| Formula | Symmetry | System | Theory | ε(0) | observed |
|---|---|---|---|---|---|
| zincblende AlP | - | - | r2SCAN+D3(BJ)-ATM | 9.4 | static permittivity = 9.8 (zincblende, 298 K) |
| ZnMg3SeS3 | Pmm2 | - | DFT-r2SCAN | 7.0 | - |
| 21R-SiC | R3m | +3.6% uniaxial strain along [1-100] | DFT-PBEsol | 10.8 | unstrained SiC (α, P63mc): static permittivity = 9.7 (static (0 Hz)) |
| La6MoO12 | R-3 | at 8 GPa | DFT-PBEsol | 22.3 | - |